Computed values

MnRu₂P (No. 225) by r²SCAN → net magnetic moment μ 1.00 μ_B/atom
KSi2N3 (C2/c) by HSE06 → net magnetic moment μ 0.00 μ_B/atom
BaAl2Te4 (I422) by r²SCAN → net magnetic moment μ 0.00 μ_B/atom
Ca2BeSi2O7 (P-421m) by r²SCAN → net magnetic moment μ 0.00 μ_B/atom
B2 PdBe (Pm-3m) by PBE → net magnetic moment μ 0.00 μ_B/atom
Ni₂CuBe₂Si (No. 164) by r²SCAN → net magnetic moment μ 0.00 μ_B/atom
Pb₂ThO₄ (No. 164) by HSE06 → net magnetic moment μ 0.00 μ_B/atom
aluminium tantalate (No. 113) by r²SCAN → net magnetic moment μ 0.00 μ_B/atom
LiYC (No. 63) by r²SCAN → net magnetic moment μ 0.00 μ_B/atom
ZnGeAsP (No. 9) by HSE06 → net magnetic moment μ 0.00 μ_B/atom
Ca₄HF₇ (No. 6) by r²SCAN → net magnetic moment μ 0.00 μ_B/atom
Ti₂Nb₂Hg (No. 139) by r2SCAN+rVV10 → net magnetic moment μ 0.00 μ_B/atom